Task: estimate the GGA-PBEsol result for a neutral Sb vacancy (V(Sb)) in CoSb2O6 (space group P-31m) (periodic cell with 27 atoms) (remark: not the ground state; doubtful: the moment doesn't fit the electron count, so bands are partly filled on this k-mesh).
Answer: calculated electronic gap between occupied and empty levels 0.000 eV

Q: What does r²SCAN give for perovskite LuGaO3 (space group Pnma)?
A: The ΔE_f is -2.97 eV/atom.

Task: estimate the r²SCAN result for the TiSi3C4(010) surface (space group Cm) (thickness t = 7.8 Å).
Answer: electron affinity χ 3.65 eV

Q: What does GGA-PBEsol give for CaYCu2Ge2 (space group P-3m1)?
A: The ΔE_f is -0.61 eV/atom.

Q: What does HISS+SOC give for the Lu2ZrO5(001) surface (space group Cmcm) (thickness t = 10.7 Å) (remark: doubtful: it includes the strain energy of another functional's geometry)?
A: The γ_surf is 1.50 J/m^2.

Task: estimate the GGA-PBEsol result for a Na dopant on a Ca site (Na(Ca)) (site 2 of 3) in Sr3Ca5 (space group Cmmm) (1/20 substitution).
Answer: ΔE_sub 0.17 eV

Task: estimate the r²SCAN result for a neutral O vacancy in tetragonal CsO2 (space group I4/mmm) (24-atom cell).
Answer: density of states within about 0.4 eV of the Fermi energy 1.759 states/eV per atom

Q: What does r²SCAN give for a neutral Zn vacancy (V(Zn)) (next to 2 S and 2 Se) in MgZn2S2Se (space group Cm) (periodic cell with 36 atoms)?
A: The M_tot per cell is 2 Bohr magnetons and the largest atomic spin magnetic moment is 0.353 Bohr magnetons.

Task: estimate the r²SCAN result for the Fe2Ir(100) surface (space group C2/m) (thickness t = 12.5 Å).
Answer: net spin moment 2.28 μ_B/atom

Task: estimate the SevenNet-l3i5+D3(BJ) (machine-learned potential) result for the La2Si2O7(110) surface (space group C2/m) (thickness t = 17.0 Å).
Answer: γ_surf 0.96 J/m^2

Task: estimate the HSE result for U2Pt2Sn (space group P4/mbm).
Answer: density of states within about 0.4 eV of the Fermi energy 0.459 states/eV per atom, spin polarization near E_F 8.19 % and largest atomic spin magnetic moment 2.005 Bohr magnetons

Task: estimate the HSE result for a neutral Te vacancy (V(Te)) (site 3 of 3) in Ba2AlTe4 (space group P21/m) (periodic cell with 28 atoms) (remark: doubtful: the cells may differ in a second way, such as a distortion that only some of them made, so their differences needn't come from the stated change).
Answer: density of states within about 0.4 eV of the Fermi energy 0.002 states/eV per atom